Computed values

| formula | system | method | remark | result |
|---|---|---|---|---|
| atomic H adsorbed on α-quartz SiO2(0001) with 9.7 geminal silanols per nm² | coverage 0.70 per nm² | r2SCAN+rVV10 | this method missed its lab check | adsorbate binding energy E_b (more negative = stronger binding) -0.09 eV; adsorption energy relative to ½ H₂ 2.24 eV |
| amorphous InGaZnO4 (cooled at 270 K/ps) | In atom (bonded to 5 O; 3.35 Å from the defect) at an O vacancy holding one H (charge +1; as H on metal; the missing O was bonded to 2 In and 2 Zn; nearest metals In at 1.9 Å, In at 2.4 Å, Zn at 2.8 Å, Zn at 2.8 Å and Zn at 3.0 Å) | r2SCAN | such values missed their lab check, which had only other elements; a learned potential made the glass | indium-115 quadrupolar coupling C_Q -256 MHz; EFG tensor asymmetry 0.51 |